P substituting for Cu at the (101)[010] symmetric tilt grain boundary in θ-CuAl2 (4.34 solute atoms per nm²) was studied in r2SCAN + Landauer transport (remark: this method missed its lab check on pure metals' clean boundaries; a lower structure of the clean boundary exists; the solute hardly binds there; the solute's site lies off the boundary plane; the solute changed the boundary's structure; may not be converged), where its solute contribution to the specific grain boundary resistance equals 0.374 fΩ m², its areal resistance equals 1.04 fΩ m², its mean reflection coefficient for electrons equals 50.5 % and its areal Landauer conductance equals 0.4839 ×10¹⁵ S/m².
Within transition-state theory on rev-vdW-DF2//r2SCAN+rVV10, the reaction Ru(tmm)(CO)3 → C7H5O3Ru* + H* (by C-H scission; Ru(tmm)(CO)3 = tricarbonyl(trimethylenemethane)ruthenium) at a full inhibitor layer of benzenethiol (bound by PhSH → C6H5* + S* + ½ H2; 1.9 per nm²) on bare (0001) face of ruthenium (1.57 nm² cell, gas at 10 Pa) (remark: not checked against measurements; assumes that the H is carried off; the inhibitors move aside, over an unknown barrier; with estimated vibrations) is found to have a log10 of net reaction events per site per second at 150 °C, disregarding competing reactions of -15.0, a log10 of net reaction events per site per second at 250 °C, disregarding competing reactions of -12.4 and a log10 of net reaction events per site per second at 350 °C, disregarding competing reactions of -10.5.
The etch step (*O)3Si(OH) + HF(g) + NH3(g) → (*O)2SiF(OH) + *OH + NH3(g) (HF breaking the Si-O back bond, with NH3 as the proton's relay) on amorphous SiO2 with 4.1 OH per nm² (at a site where one Si atom starts bonded to O at 1.60, O at 1.63, O at 1.64, O at 1.64 Å, 1.45 nm² cell) was studied in r2SCAN+rVV10 (remark: one patch of a glass that a learned potential made; one site of one small amorphous model; the surface is metastable, as it has a lower form), where its d(Si–F) of the new bond in the product equals 1.58 Å and its d(O–H) of the new bond in the product equals 0.96 Å.
Within HSE06 on r2SCAN geometries, an O atom (bonded to 3 Ga; 3.23 Å from the defect) at interstitial H (charge +1; as a hydroxyl; nearest metals Ga at 2.4 Å, Ga at 2.5 Å, Ga at 2.7 Å, Ga at 3.1 Å and Ga at 3.3 Å) in amorphous Ga2O3 (remark: such values missed their lab check; a learned potential made the glass; includes a lasting rearrangement of the glass) is found to have a NQCC C_Q for ¹⁷O of 6.00 MHz.
The reaction Ti(NMe2)4 → Ti(NMe2)3* + NMe2* (Ti(NMe2)4 = tetrakis(dimethylamido)titanium) on bare (111) face of copper (0.88 nm² cell) was studied in rev-vdW-DF2//r2SCAN+rVV10 (remark: r2SCAN+rVV10 missed its lab check on barriers; crowded by its periodic images), where its barrier height measured from the adsorbed state equals 0.70 eV and its E$_{TS}$ relative to the separated reactants equals -0.28 eV.
the reaction Ti(N(CH3)2)2(NH)* → Ti(HN(CH3)2)(N(CH3)2)N* on N/Ti-terminated TiN(100) was studied in RPBE//rev-vdW-DF2 (remark: this method puts whole depositions too far uphill), where its reaction energy with each species adsorbed separately equals 0.68 eV.
Within ωB97M-V//ωB97X-D3(BJ), the gas-phase dissociation SiCpF3⁺ → SiCpF2⁺ (rearranged) + F (remark: not checked against measurements) is found to have an energy of dissociation at 0 K of 4.91 eV.
Within r2SCAN with HSE06 band edges, N$_{i}$ in zincite (ZnO) (in the growth that favours it most, with chemical potentials relative to the elements of -1.03 eV for N) (remark: a lower state may be missing; an unsure finite-size correction; not checked against measurements) is found to have a charge-state +3 formation energy (E$_F$ at the VB maximum) of 3.94 eV.